Computed values

α-cristobalite SiO2(101) with 4.9 single silanols per nm², band of the bend of OH bonded to Hf and Si (the lower in wavenumber of 2 such; one mode per cell) at the reacting site before the step Hf-O-H* + AlMe3 → Hf-O-AlMe2* + CH4 (earlier: HfCl4 binds at O-H and loses Cl as HCl, then H2O replaces the grafted group's Cl with OH, releasing HCl (three times)), 1.6 nm² cell | r2SCAN+rVV10 (remark: less sure, as it couples to atoms that were held) | participation of the named motion in the band: 62 %